Calculations on an O atom (neighbours Ga at 1.85 Å (which has 4 O), Ga at 1.88 Å (4 O), Zn at 1.96 Å (4 O); 3.54 Å from the defect) at an O vacancy (charge 0; the missing O was bonded to 1 Ga and 3 Zn; nearest metals Zn at 1.2 Å, Ga at 1.4 Å, Zn at 3.0 Å, Zn at 3.2 Å and Ga at 3.2 Å) in amorphous In-Ga-Zn oxide (In:Ga:Zn = 1:3:2) with r²SCAN ΔSCF (remark: not checked against measurements; a learned potential made the glass; includes a lasting rearrangement of the glass) yield an O 1s core-level binding energy shift relative to the O average in the defect-free film of -0.05 eV.

Calculations on the formation of [Au(C3H4N2)2]⁺ from [Au(C3H4N2)(H2O)]⁺ and C3H4N2 in aqueous solution with release of H2O (ligand, in any protonation state: pyrazole) with PBE0-D3(BJ)/SMD//B3LYP-D4 with 12 explicit outer waters (remark: the same calculation in ωB97M-V/SMD missed its lab check; the method's mean absolute error on like measurements is 3.3 log units) yield a binding constant expressed as log10 K at 25 °C of 8.1.

With ωB97X-D3(BJ), we obtain for gaseous MnCp(CO)(CNMe) (name: carbonyl(cyclopentadienyl)(methyl isocyanide)manganese) (remark: a ground state's spin is unsure) an E_ZPE of 3.841 eV.

Calculations on a N_3≡As configuration, As substituting for the dangling-bond Si, near the interface of Si3N4 on the polar Al0.25Ga0.75N faces (5.1 Å into amorphous Si3N4 from interface 2 (N face, (000-1), of Al0.25Ga0.75N)) with HSE06 (remark: one site in one model; not checked against measurements) yield a passivation reaction energy (negative if exothermic) exchanging atoms with grey As and Si (Fermi level at mid-gap of Al0.25Ga0.75N) of 0.90 eV.

Calculations on cubic GaSb in F-43m ((111)[11-2] shear at a constant hydrostatic pressure of 4 GPa, other stress components relaxed, stress and strain relative to the hydrostatic state) with PBEsol yield a Cauchy shear stress at 21% shear strain of 2.73 GPa, a Cauchy shear stress at 24.5% shear strain of 2.70 GPa and a Cauchy shear stress at 28% shear strain of 2.50 GPa.

With RPBE on r²SCAN geometries, we obtain for Ta migration by the vacancy mechanism in V2AlC in P63/mmc (on Al's site, paired with a vacancy of Al) (remark: the same calculation in r2SCAN missed its lab check; diffusion in real samples may be far faster) an equilibrium-vacancy diffusion activation energy with μ_Al set to bulk Al of 3.84 eV.

With r2SCAN, we obtain for an O atom (neighbours Ga at 1.93 Å (which has 4 O), In at 2.11 Å (5 O), In at 2.23 Å (5 O), In at 2.31 Å (6 O); 2.26 Å from the defect) at an O vacancy holding one H (charge +1; as H on metal; the missing O was bonded to 4 In; nearest metals In at 2.1 Å, In at 2.1 Å, In at 2.4 Å, In at 2.5 Å and Ga at 3.4 Å) in amorphous ternary oxide containing indium and gallium in a mole ratio of 2 to 1 (remark: not checked against measurements; a learned potential made the glass; without the cell's charged background, about 0.2 eV higher per unit of positive charge; with the core hole its sign may differ) an initial-state O 1s core-level binding energy shift relative to the O average in the defect-free film of 0.42 eV and an O 1s binding energy shift in the initial-state approximation, relative to the same atom without the defect of 0.79 eV.

Calculations on cubic ZnS in F-43m (under uniaxial tension along [110], all other stress components relaxed) with PBEsol yield a true stress in tension at 15% strain of 10.2 GPa, a true stress in tension at 17.5% strain of 10.9 GPa, a true stress in tension at 20% strain of 11.4 GPa, a true stress in tension at 22.5% strain of 11.7 GPa, a true stress in tension at 25% strain of 11.8 GPa and a true stress in tension at 27.5% strain of 11.7 GPa.

Calculations on a complex of hydrogen with silicon-site boron close to where Si4O5N2 meets (001)-oriented Si (3.5 Å from interface 1 on the Si side) with r2SCAN (remark: one site in one model; not checked against measurements) yield an energy released on trapping interstitial hydrogen from 5.5 Å inside the silicon (positive if bound, Fermi energy at the silicon valence band top) of 1.05 eV, an energy required to move the bound H to an interstitial site 5.5 Å into the Si when the Fermi level lies at mid-gap of Si of 1.05 eV and an E_b (relative to H_i at 5.5 Å depth in Si, E_F = E_C of Si, positive if bound) of 0.74 eV.

With PBEsol, we obtain for Ca-doped m-Hf0.5Zr0.5O2 (P21/c), 6.25 cat% Ca, with 3.12% compensating O vacancies (0% biaxial strain relative to the polar phase's (001) plane, lowest-energy orientation for this phase, one Hf15Zr15Ca2O62 SQS cell) (remark: not checked against measurements) an energy relative to the polar orthorhombic Pca2_1 film of -35.3 meV per formula unit.

Calculations on gaseous Rh(MeCp)(cod) (name: (1,5-cyclooctadiene)(methylcyclopentadienyl)rhodium) with G0W0@ωB97X-D3(BJ)//ωB97X-D3(BJ) (remark: not checked against measurements) yield a BE of occupied level 25 (levels counted from the highest, degeneracies grouped) of 21.7 eV, a BE of occupied level 26 (levels counted from the highest, degeneracies grouped) of 22.3 eV, a BE of occupied level 27 (levels counted from the highest, degeneracies grouped) of 23.8 eV, a BE of occupied level 28 (levels counted from the highest, degeneracies grouped) of 25.5 eV and a BE of occupied level 29 (levels counted from the highest, degeneracies grouped) of 26.8 eV.

Calculations on substitutional N at the O site with added H near the interface between amorphous Al2O3 and bixbyite In2O3(001) (7.2 Å deep in bixbyite-phase In2O3, relative to interface 1) with r2SCAN (remark: one site in one model; one charge is only metastable; the passivant doesn't stay bonded at the defect; a nearby site is lower; a lower state of another sort isn't counted; includes a wider rearrangement of the stack; an unsure charge correction; its depth differs with its charge; the same calculation in HSE06 missed its lab check) yield a position of the +6/+5 defect level above the bixbyite In2O3 valence band maximum of -0.02 eV.